{"compound": "InAu5Sb2", "space_group": "P21/m", "method": "PET-OMAD-S (machine-learned potential)", "bulk modulus K [GPa]": 75}
{"compound": "Ta6MoW4Co", "space_group": "Imm2", "method": "EAM (force field)", "bulk modulus K [GPa]": 212}
{"compound": "Cd4Hg2S3Te3", "space_group": "Cm", "method": "Stillinger-Weber (force field)", "bulk modulus K [GPa]": 51}
{"compound": "ordered Hf2In0.75Ga0.25C", "space_group": "Imm2", "method": "PET-OMat-S (machine-learned potential)", "bulk modulus K [GPa]": 130}
{"compound": "MgYSc", "space_group": "P4/nmm", "method": "PET-MAD-S 1.6 (machine-learned potential)", "bulk modulus K [GPa]": 42}
{"compound": "Y5PtS4", "space_group": "I4/mmm", "method": "SevenNet-l3i5 (machine-learned potential)", "bulk modulus K [GPa]": 90}
{"compound": "Au9CuAg2", "space_group": "Cmmm", "method": "r²SCAN", "bulk modulus K [GPa]": 143}
{"compound": "Zr2RhAu6", "space_group": "C2/m", "method": "GGA-PBEsol", "bulk modulus K [GPa]": 173}